First-principles data

crystal & symmetry & case & method & remark & result \\
\hline
cubic diamond (carbon) & - & (Mg$_\text{C}$–O$_\text{C}$) defect complex, charge -1, spin 1/2, about Cs symmetry, nucleus: C with 4 C at 1.48 to 1.55 Å, 1.48 Å from the atom with the most spin, mean of 2 alike & DD-PBE0 on HSE06 geometries & - & isotropic ¹³C hyperfine coupling a -24.9 MHz; axial ¹³C hyperfine coupling b (A∥ = a + 2b) 1.35 MHz; net spin on the atom (in its Voronoi cell) 0.001 electrons \\
H-covered InN(000-1) & - & reaction GaCH3(g) + H* → GaH(CH3)* (insertion in a surface bond) at a surface N atom, H on three top atoms in four, 1.30 nm² cell & transition-state theory on RPBE//r2SCAN+rVV10 & not checked against measurements & log10 of the rate of crossing the barrier in s⁻¹ (from the gas at 1 Torr, per free site, 400 °C) -0.5; log10 of the rate of crossing the barrier in s⁻¹ (from the gas at 1 Torr, per free site, 550 °C) 0.1; log10 of the rate of crossing the barrier in s⁻¹ (from the gas at 1 Torr, per free site, 700 °C) 0.5; log10 of the rate constant of crossing the barrier in s⁻¹ (from the adsorbed state, 400 °C) 5.6; log10 of the rate constant of crossing the barrier in s⁻¹ (from the adsorbed state, 550 °C) 7.0; log10 of the rate constant of crossing the barrier in s⁻¹ (from the adsorbed state, 700 °C) 8.0 \\
step in which adsorbed N$_2$H$_4$ and adsorbed F react to give adsorbed NH$_2$NH and adsorbed HF on Ir(100) & - & - & rev-vdW-DF2 & this method missed its lab check; a lower minimum lies just before the saddle & activation barrier from the separately adsorbed reactants 0.24 eV \\
amorphous In-Zn oxide (In:Zn = 1:2) & - & Zn atom (with a share of the trapped electrons; neighbours O at 1.93 and 1.97 Å; nearest metal Zn at 2.47 Å; 1.83 Å from the defect) at an O vacancy (charge 0; the missing O was bonded to 5 Zn; nearest metals Zn at 1.7 Å, Zn at 1.8 Å, Zn at 2.0 Å, Zn at 2.1 Å and Zn at 2.5 Å) & r2SCAN ΔSCF & not checked against measurements; a learned potential made the glass; it may ionize in a larger cell & core-level Zn 2p binding-energy shift (relative to its element's mean in the defect-free film) 0.13 eV \\
the reaction CCHCHCCHC* → CHCHCCHC* + C* on Mo/Si-terminated tetragonal MoSi2(110) & - & - & rev-vdW-DF2 & the barrier may be too low, as DFT didn't follow the whole path & C-C distance in the transition state (breaking bond) 2.24 Å; magnitude of the transition state's imaginary frequency (rigid slab) 220 cm-1; net Bader charge on the adsorbate in the transition state -4.45 e; zero-point correction to the forward barrier -0.08 eV \\
4H-silicon carbide & P6$_3$mc, No. 186 & (C$_\text{Si}$–Cl$_\text{C}$) defect complex, at the hexagonal C site and the quasi-cubic Si site, total magnetic moment 1 μB (charge +2) and 0 μB (charge +1), metastable state of charge +2 & HSE & such energies were too low in their lab check & vertical emission energy if radiative (electron capture at charge +2) 0.75 eV; vertical photoionization energy (electron release from charge +1) 1.83 eV; vertical emission energy if radiative (hole capture at charge +1) 1.31 eV; vertical photoionization energy (hole release from charge +2) 2.39 eV \\
amorphous Ga-Zn oxide (Ga:Zn = 1:2) & - & H atom (of a hydroxyl; nearest O at 1.038 and 1.42 Å; its O has Zn at 1.92 Å (which has 4 O), Zn at 2.01 Å (4 O), Zn at 2.09 Å (5 O)) at interstitial H (charge -1; as a hydroxyl; nearest metals Zn at 2.2 Å, Zn at 2.4 Å, Zn at 2.4 Å, Zn at 2.5 Å and Zn at 2.6 Å) & HSE06 on r2SCAN geometries & such values missed their lab check, which had only other elements; a learned potential made the glass; metals trap two of the electrons, and in HSE06 such forms are almost never as stable as charge +1; includes a lasting rearrangement of the glass & quadrupole coupling C_Q of ²H 0.118 MHz; field-gradient asymmetry η 0.18 \\
Ta(NH)Cl* + CH$_3$* formation from Ta(CH$_3$)(NH)Cl* on the (10$\bar{1}$1) plane of ε-TaN with a terminating N layer & - & - & harmonic transition-state theory on RPBE//rev-vdW-DF2 & - & log10 of the forward rate constant in s⁻¹ (200 °C) 5.7; log10 of the forward rate constant in s⁻¹ (300 °C) 7.0; log10 of the forward rate constant in s⁻¹ (400 °C) 8.0; log10 of the backward rate constant in s⁻¹ (300 °C, per site at unit coverages) 6.8 \\